Calculated properties

Q: What does HISS give for CaLa2Zn in P4mm?
A: The DOS near EF (about ±0.2 eV) is 0.948 states/eV per atom and the average electron speed at the Fermi level is 2.850 10⁵ m/s.

Task: estimate the r²SCAN+rVV10 result for hexagonal Sb2Te in P-3m1.
Answer: DOS near EF (about ±0.2 eV) 0.071 states/eV per atom

Q: What does HSE06 give for Cu3Au-type Pt3In (+1.6% biaxial strain in the (111) plane, other dimensions held)?
A: The DOS near EF (about ±0.2 eV) is 0.597 states/eV per atom, the average electron speed at the Fermi level is 4.839 10⁵ m/s, the strain energy is 12.06 meV/atom and the direction-averaged in-plane stress σip (positive for tension) is 7.116 GPa.

Q: What does WC give for Ba2Ag2In in Immm?
A: The DOS near EF (about ±0.2 eV) is 0.684 states/eV per atom.

Task: estimate the r2SCAN result for NbTa7 in P4/mmm.
Answer: DOS near EF (about ±0.2 eV) 1.318 states/eV per atom

Q: What does LDA give for TiS in P63/mmc (+4.5% shear strain between [11-20] and [1-100])?
A: The DOS near EF (about ±0.2 eV) is 0.511 states/eV per atom, the average electron speed at the Fermi level is 2.820 10⁵ m/s, the strain energy is 5.849 meV/atom and the tangential stress is 3.286 GPa.

Q: What does HSE06 give for HfPt3 in Pm-3m (on the lattice of TiPt3)?
A: The DOS near EF (about ±0.2 eV) is 0.044 states/eV per atom.

Q: What does HLE17 give for MgYNiCu in F-43m?
A: The DOS near EF (about ±0.2 eV) is 0.675 states/eV per atom and the average electron speed at the Fermi level is 4.822 10⁵ m/s.

Task: estimate the r²SCAN+D3(BJ)-ATM result for V2Al in Cmcm (+3% biaxial strain in the (010) plane, other dimensions held).
Answer: DOS near EF (about ±0.2 eV) 0.885 states/eV per atom, strain energy 27.24 meV/atom and direction-averaged in-plane stress σip (positive for tension) 9.867 GPa

Q: What does PBEsol give for VCo2 in Immm?
A: The DOS near EF (about ±0.2 eV) is 1.405 states/eV per atom, the average electron speed at the Fermi level is 2.398 10⁵ m/s, the spin polarization ratio near the Fermi energy is -36.54 %, the VRH shear modulus G is 95.20 GPa, the Young's modulus (Voigt–Reuss–Hill average) is 252.5 GPa and the maximum spin magnetic moment on a single atom is 0.788 μ_B.

Task: estimate the BEEF-vdW result for ordered GaP0.5Sb0.5 in R3m (+2.4% uniaxial strain along [0001], other dimensions held).
Answer: DOS near EF (about ±0.2 eV) 0.065 states/eV per atom, strain energy 4.979 meV/atom and uniaxial stress (tension positive) 2.667 GPa

Q: What does r²SCAN+D3(BJ)-ATM+SOC give for In3Te4 in R-3m (+1.5% uniaxial strain along [1-100], other dimensions held)?
A: The DOS near EF (about ±0.2 eV) is 0.205 states/eV per atom.

Task: estimate the AM05 result for TaZrMo2P4 in Amm2.
Answer: DOS near EF (about ±0.2 eV) 0.311 states/eV per atom

Task: estimate the PBEsol result for La2PtAuZn4 in Amm2.
Answer: DOS near EF (about ±0.2 eV) 0.572 states/eV per atom, VRH shear modulus G 30.32 GPa, Young's modulus (Voigt–Reuss–Hill average) 81.74 GPa, isotropic Poisson ratio (VRH) 0.348, isotropic aggregate VP 3.621 km s⁻¹ and S-wave velocity of the polycrystalline material 1.749 km s⁻¹

Q: What does r2SCAN give for AgInS2 in P3m1?
A: The DOS near EF (about ±0.2 eV) is 0.140 states/eV per atom.

Q: What does WC give for Ta2W3Mo4 in P-3m1 (remark: doubtful)?
A: The DOS near EF (about ±0.2 eV) is 0.422 states/eV per atom.

Q: What does r²SCAN+rVV10 give for Heusler Co2MnSb in Fm-3m (at 6 GPa)?
A: The DOS near EF (about ±0.2 eV) is 0.187 states/eV per atom, the average electron speed at the Fermi level is 8.480 10⁵ m/s, the spin polarization ratio near the Fermi energy is 99.98 % and the maximum spin magnetic moment on a single atom is 3.608 μ_B.

Q: What does r²SCAN+SOC give for La2SbTe in R-3m?
A: The DOS near EF (about ±0.2 eV) is 0.460 states/eV per atom and the average electron speed at the Fermi level is 5.950 10⁵ m/s.

Q: What does PBEsol give for SnCd4Se2Te3 in Cm (on the lattice of SnGe4Se2Te3)?
A: The DOS near EF (about ±0.2 eV) is 0.142 states/eV per atom.

Q: What does optPBE-vdW give for YZn5 in F-43m?
A: The DOS near EF (about ±0.2 eV) is 0.409 states/eV per atom.

Task: estimate the rVV10 result for TiPtS2Se2 in P-3m1 (at 1.5 GPa).
Answer: DOS near EF (about ±0.2 eV) 0.231 states/eV per atom

Task: estimate the r²SCAN+SOC result for TiCo2Ni in P4/mmm (remark: doubtful).
Answer: DOS near EF (about ±0.2 eV) 0.517 states/eV per atom, maximum spin magnetic moment on a single atom 1.322 μ_B and maximum absolute m_orb over all atomic sites 0.061 μ_B

Q: What does r2SCAN give for Ag2GeSe2Te in Imm2?
A: The DOS near EF (about ±0.2 eV) is 0.039 states/eV per atom.

Q: What does LDA give for ScTiCu4GaAl in P4/mmm?
A: The DOS near EF (about ±0.2 eV) is 0.294 states/eV per atom.